Simulation summary

According to r2SCAN, substitutional Cu on the Al site at the Σ5 (210)[001] symmetric tilt grain boundary in L1₂-ordered Al3Sc (replacing aluminum 2.9 Å from the grain-boundary plane, one solute atom for every 1.12 nm²) (remark: not checked against measurements) has a ΔE_seg from a substitutional site in bulk Al3Sc (negative = attractive) of -0.11 eV.